BiSbSe3 (space group Pnma), (102) surface, ending in Se over Bi by r2SCAN+rVV10 -> γ_surf 0.26 J m-2
tetragonal AgCuIn2S4(103) surface (space group I-42m, tetragonal), a half-occupied layer of Ag termination above S by r²SCAN -> γ_surf 0.49 J m-2
orthorhombic Mg6GaGe2(001) surface (space group Immm, orthorhombic), Mg2Ge termination above Mg2Ga by r²SCAN -> γ_surf 0.81 J m-2
stannite CuZn2GaSe4(001) surface (space group I-42m, tetragonal), a half-occupied layer of Zn termination above 2 Se by r²SCAN -> γ_surf 0.57 J m-2
monoclinic CsAuCl4(10-1) surface (space group C2/c, monoclinic), Cl termination above Cl and CsAu by r2SCAN+rVV10 -> γ_surf 0.17 J m-2
monoclinic Mg5CoO6(111) surface (space group C2/m, monoclinic), Mg2O2 termination above MgCoO2 by r2SCAN+U -> γ_surf 1.74 J m-2
orthorhombic RuSi(110) surface (space group Immm, orthorhombic), Si termination above 2 Ru by r²SCAN -> γ_surf 1.84 J m-2
cubic NiAsSe(100) surface (space group P213, cubic), AsSe termination above 2 Ni by r²SCAN -> γ_surf 0.53 J m-2
orthorhombic Ba2BiAlS5(100) surface (space group Pnma, orthorhombic), S termination above Bi by r2SCAN+rVV10 -> γ_surf 0.54 J m-2
lautite (CuAsS) (space group Pnma, orthorhombic), (001) face, S termination above As by r²SCAN -> γ_surf 0.59 J m-2
orthorhombic La3Pt4Ga4(011) surface (space group Immm, orthorhombic), LaGa termination above Pt by r²SCAN -> γ_surf 1.03 J m-2
tetragonal TiSn2O6(101) surface (space group P42/mnm, tetragonal), a half-occupied layer of Ti termination above O by r²SCAN -> γ_surf 1.61 J m-2
orthorhombic Sr2ScGaTe5(100) surface (space group Cmc21, orthorhombic), Sr2ScGaTe5 termination above Sr2ScGaTe5 by r2SCAN+rVV10 -> γ_surf 0.72 J m-2
tetragonal Sc4O5(001) surface (space group I4/m, tetragonal), Sc4O5 termination above Sc4O5 by r²SCAN -> γ_surf 1.10 J m-2
trigonal BaMg2P2(0001) surface (space group P-3m1, trigonal), a half-occupied layer of Ba termination above P by r2SCAN+rVV10 (remark: The ionisation energy lies outside the usual range, so it may be wrong) -> γ_surf 1.05 J m-2
tetragonal Y2MnO4(AsO4) (space group I-4m2, tetragonal), (100) face, 2 O termination above Y2MnO4As by r2SCAN+U -> γ_surf 0.65 J m-2
K-phase YSiO2N (space group C2/c), (010) surface, ending in 4 O over Y, half a plane of Y and 2 Si by r²SCAN -> γ_surf 1.48 J m-2
monoclinic Al2Si2O5(OH)4(010) surface (space group Cc, monoclinic), SiO (out of AlSiO2H) termination above O, O, H, AlOH (out of AlSiO2H) and SiO2 by r2SCAN+rVV10 -> γ_surf 1.19 J m-2 [lab value: Al2Si2O5(OH)4 (kaolinite, P1): surface energy = 0.25 J/m² (basal face, in dry atmosphere)]
hexagonal Na6CoS4(10-10) surface (space group P63mc, hexagonal), Na termination above 2 Na by r²SCAN -> γ_surf 0.38 J m-2
normal spinel Mg2TiO4(100) surface (space group Fd-3m, cubic), a half-occupied layer of Mg2O4 termination above Ti by r²SCAN -> γ_surf 1.54 J m-2
rhombohedral LaY2Ni9(0001) surface (space group R-3m, rhombohedral), a half-occupied layer of Ni termination above Y by r²SCAN -> γ_surf 1.71 J m-2
pseudobrookite-type Ga2TiO5(100) surface, Ga2TiO5 termination above Ga2TiO5 by r²SCAN -> γ_surf 1.18 J m-2
monoclinic LiCaMgSiN3(110) surface (space group C2/m, monoclinic), N termination above LiCa by r²SCAN -> γ_surf 1.40 J m-2
orthorhombic SrH2(001) surface, H termination above Sr by r²SCAN -> γ_surf 0.61 J m-2
triclinic KC6O3NH2Cl2(010) surface (space group P-1, triclinic), O termination above H by r2SCAN+rVV10 -> γ_surf 0.14 J m-2
cubic SnO2(100) surface (space group Pa-3, cubic), O termination above Sn by r²SCAN -> γ_surf 1.82 J m-2
brannerite-type MgV2O6 (space group C2/m), (001) surface, ending in O over V by r²SCAN -> γ_surf 0.52 J m-2
PbCl2-type EuCl2(001) surface, Cl termination above Eu, Cl and Cl by r2SCAN+rVV10 -> γ_surf 0.45 J m-2
ZrS3 (space group P21/m), (102) surface, ending in S over S, Zr, S, S, S and S by r2SCAN+rVV10 -> γ_surf 0.40 J m-2
Gd2ZnO4 (space group C2/m), (311) surface, ending in half a plane of Gd2ZnO over half a plane of O, half a plane of O, half a plane of Gd2ZnO and Gd2ZnO by r²SCAN -> γ_surf 0.87 J m-2
orthorhombic ThP2(001) surface (space group Pnma, orthorhombic), ThP termination above P by r²SCAN -> γ_surf 0.98 J m-2
monoclinic La3NiPd(20-1) surface (space group C2/m, monoclinic), La termination above La, La and Ni by r²SCAN -> γ_surf 0.59 J m-2